formula	system	functional	remark	result
reaction BN(C(CH3)(NCH(CH3)2))(CH(CH3)2)* → iPr-amd* + B* on Cu(111)	iPr-amd: N,N'-diisopropylacetamidinate	harmonic transition-state theory on RPBE//rev-vdW-DF2	-	log₁₀ of the forward rate constant k<sub>f</sub> (s⁻¹) at 200 °C -13.5; log₁₀ of the forward rate constant k<sub>f</sub> (s⁻¹) at 300 °C -9.0; log₁₀ of the forward rate constant k<sub>f</sub> (s⁻¹) at 400 °C -5.8; log10 of the backward rate constant in site⁻¹ s⁻¹ at 300 °C and unit coverages 10.4
gas-phase dissociation MgCp(SH)⁻ → MgCp⁻ + SH	-	ωB97M-V//ωB97X-D3(BJ)	not checked against measurements	E<sub>diss</sub> at 0 K 2.86 eV
[InCl<sub>3</sub>(OH)(H<sub>2</sub>O)<sub>2</sub>]⁻ in aqueous solution	singlet with a distorted octahedral ligand arrangement	B3LYP-D4/C-PCM with no outer waters	-	distance from the most positive H to its bonded O atom 0.972 Å; E<sub>ZPE</sub> 164.8 kJ/mol; co-ordination number of the indium centre 6
a-Al<sub>2</sub>O<sub>3</sub> (7.2 OH/nm²)	reaction O-H* + RuO4 → O-RuO3(OH)*, surface cell area 1.11 nm²	r²SCAN+rVV10	this method missed its lab check on barriers; one patch of a glass that a learned potential made; other bonds change too; the slab has a lower form	transition-state energy referenced to the reactants at infinite separation 0.37 eV